Calculated properties

crystal & case & functional & remark & net Sc atom uptake per ALD cycle at 100 °C [atoms/nm²] & net Sc atom uptake per ALD cycle at 200 °C [atoms/nm²] & net Sc atom uptake per ALD cycle at 300 °C [atoms/nm²] \\
\hline
thermal ALD of ScSi on Sc/Si-terminated ScSi(010) (axes c < a < b) from Sc(Me-amd)3, then Si3H8 & doses: 10 Pa for 2 s then 100 Pa for 10 s, with 5 s purges, Me-amd: N,N'-dimethylacetamidinate & a mean-field microkinetic model on rev-vdW-DF2 (worse than guessing on published processes) & this model missed its lab check; the model has no silicide that is richer in Si; the model has no sink for the precursor's carbon, so any that stays limits growth; no growth of ScSi, with solid C favoured; that may be false, as this functional puts deposition too far uphill & 0.00 & 0.00 & 0.00 \\